First-principles data

Crystal & System & Method & Remark & Result \\
\hline
unsupported (011) nanosheet comprising 8 cationic layers of m-HfO₂ (P21/c) & each face with 1 O exchanged for NH per 37 Å² & r2SCAN+rVV10 & not checked against measurements & change from the bulk in the spacing between cation layers 1 and 2 (counted from the surface, mean of both faces) -15.3 %; change from the bulk in the spacing between cation layers 2 and 3 (counted from the surface, mean of both faces) 4.8 %; change from the bulk in the spacing between cation layers 3 and 4 (counted from the surface, mean of both faces) -2.6 %; change from the bulk in the spacing between cation layers 4 and 5 (counted from the surface, mean of both faces) 1.2 % \\
T-phase (P42/nmc) Hf₀.₅Zr₀.₅O₂ (001) film with 6 layers of metal ions and vacuum on both sides & 2 peroxo-type O adatom(s) per 26 Å² surface cell on each side, layer-by-layer Hf/Zr ordering, indices of the 3.6 × 3.6 × 5.2 Å bulk cell & r2SCAN+rVV10 & not checked against measurements & change from the bulk in the spacing between cation layers 1 and 2 (counted from the surface, mean of both faces) 0.7 %; change from the bulk in the spacing between cation layers 2 and 3 (counted from the surface, mean of both faces) 0.3 %; change from the bulk in the spacing between cation layers 3 and 4 (counted from the surface, mean of both faces) 0.3 % \\
T-phase (P42/nmc) ZrO₂ (110) film with 6 layers of metal ions and vacuum on both sides & orientation given for a 3.6 × 3.6 × 5.2 Å bulk cell, each surface carrying 2 adsorbed HCl per 26 Å² & r2SCAN+rVV10 & not checked against measurements; it may have no barrier to the lower form; only metastable & change from the bulk in the spacing between cation layers 1 and 2 (counted from the surface, mean of both faces) -1.0 %; change from the bulk in the spacing between cation layers 2 and 3 (counted from the surface, mean of both faces) 0.7 %; change from the bulk in the spacing between cation layers 3 and 4 (counted from the surface, mean of both faces) 0.2 % \\